DFT results

crystal, symmetry, theory, result, lab value
rubidium calcium fluoride (RbCaF3), "Pm-3m, No. 221", r²SCAN, D_calc 3.44 g cm⁻³; cohesive energy 4.81 eV per atom, "density 3.429 g/cm³ (cubic perovskite, 298 K, X-ray density)"
TbAl2Si2, P-3m1, r²SCAN, D_calc 4.46 g cm⁻³; formation energy ΔE_cp relative to the most competing phases -9 meV/atom; DOS(E_F) 0.31 per eV per atom, -